Simulation summary

With r2SCAN+rVV10, we obtain for NaSnHPO$_{4}$F (Pnma, #62) a fluorine electric field gradient (V$_{zz}$) of 8.14 ×10²¹ V/m² and a η$_{Q}$(F) of 0.05.
With r2SCAN+U, we obtain for WCoBaO$_{6}$ (C2, #5) a formation energy of -2.09 eV per atom.